Nb2WSi6 (C222), at the lattice parameters of V2WSi6
functional: r²SCAN+SOC
density of states N(E) averaged over approximately E_F ± 0.2 eV: 0.291 states/eV per atom

cubic zirconium trialuminide
functional: DFT-PBEsol
density of states N(E) averaged over approximately E_F ± 0.2 eV: 0.460 states/eV per atom
average v_F: 7.105 10⁵ m/s

MoZn (P21/m)
functional: DFT-r2SCAN
density of states N(E) averaged over approximately E_F ± 0.2 eV: 0.410 states/eV per atom
average v_F: 4.430 10⁵ m/s
directionally averaged bare plasma frequency: 4.284 eV
ρ_0λ averaged over transport directions: 14.86 10⁻¹⁶ Ω m²

HfTaV2Ge2 (P4mm)
functional: DFT-r2SCAN
density of states N(E) averaged over approximately E_F ± 0.2 eV: 0.357 states/eV per atom
directionally averaged bare plasma frequency: 3.419 eV
ħω_p,ab: 3.837 eV
Drude ħω_p (c-axis component): 2.369 eV
ρ_0λ averaged over transport directions: 19.95 10⁻¹⁶ Ω m²
product of resistivity and electron mean free path in the ab plane: 16.12 10⁻¹⁶ Ω m²